DFT results

With DFT-HSE06, we obtain for a magnesium-on-silver substitution in Ag$_{2}$CuSbSe$_{4}$ (space group I-42m, tetragonal) (site fraction 1/8) (remark: doubtful: it includes the strain energy of another functional's geometry) a substitution energy of -1.84 eV.

Calculations on a sodium-on-silicon substitution in full-Heusler MnCo$_{2}$Si (site fraction 1/8) with DFT-PBEsol yield a substitution energy of 4.66 eV.

Calculations on Cd substituting for Hg in Ag2HgI4 (space group I-42m) (1 in 8) with DFT-PBEsol yield a substitution energy of -0.77 eV.

With DFT (LDA), we obtain for Ga substituting for Si in Ti3FeAl3Si2 (space group P31m) (1 in 6) (remark: doubtful: it includes the strain energy of another functional's geometry) a substitution energy of 0.28 eV.

Calculations on a germanium-on-silicon substitution in MgScAu$_{2}$Si$_{2}$ (space group Amm2, orthorhombic) (site fraction 1/8) with DFT-HSE06 yield a substitution energy of 0.07 eV.

With MACE-MPA-0 (machine-learned potential), we obtain for a selenium-on-niobium substitution in fergusonite yttrium niobate (space group C2/c, monoclinic) (site fraction 1/4) a substitution energy of 7.45 eV.

With PBEsol+D3, we obtain for Al substituting for Zn in K2ZnGe2O6 (space group C2221) (1 in 4) (remark: doubtful: it includes the strain energy of another functional's geometry) a substitution energy of -2.12 eV.

With DFT-HSE06, we obtain for Sb substituting for Bi (site 2 of 3) in BaSrMg2Bi4 (space group I4mm) (1 in 20) (remark: doubtful: it includes the strain energy of another functional's geometry) a substitution energy of -0.31 eV.